First-principles data

Sr2TiMnO6 (P4/mmm) by PBEsol -> formation enthalpy -2.84 eV atom⁻¹
PbZnSeTe (R3m) by PBE -> formation enthalpy -0.36 eV atom⁻¹
Tl2ZnZrS4 (C2/m) by MACE-MPA-0 (machine-learned potential) -> formation enthalpy -0.86 eV atom⁻¹
Sc3NiBC3 (Cm) by r2SCAN (remark: doubtful: it includes the strain energy of another functional's geometry) -> formation enthalpy -0.57 eV atom⁻¹
ScAlBN3 (P3m1) by SevenNet-l3i5 (machine-learned potential) -> formation enthalpy -0.95 eV atom⁻¹
AgZnF3 (Pnma) by r2SCAN -> formation enthalpy -2.04 eV atom⁻¹
Hg2Sn (Fm-3m) by PBEsol -> formation enthalpy 0.04 eV atom⁻¹
Tl2CoFeF7 (Imma) by PBE+U -> formation enthalpy -2.38 eV atom⁻¹
Tl2Au2SnS4 (Ibam) by PBE -> formation enthalpy -0.26 eV atom⁻¹
CaMgZr2P4 (P4/mmm) by PBEsol (remark: doubtful: it includes the strain energy of another functional's geometry) -> formation enthalpy -1.06 eV atom⁻¹
Pb5C4Ge (P3m1) by optB88-vdW (remark: doubtful: it includes the strain energy of another functional's geometry) -> formation enthalpy 1.24 eV atom⁻¹
Cd2SnZnO4 (P4mm) by PBE+D3 -> formation enthalpy -0.97 eV atom⁻¹
Ba3ZrTi2O9 (P4mm) by MACE-MPA-0 (machine-learned potential) -> formation enthalpy -3.26 eV atom⁻¹
TiVSi4 (Amm2) by PBE (remark: doubtful: it includes the strain energy of another functional's geometry) -> formation enthalpy -0.43 eV atom⁻¹
Ca3VO4 (Pm-3m) by PBEsol -> formation enthalpy -2.62 eV atom⁻¹
L12 TiZn3 (Pm-3m) by MACE-MPA-0 (machine-learned potential) -> formation enthalpy -0.20 eV atom⁻¹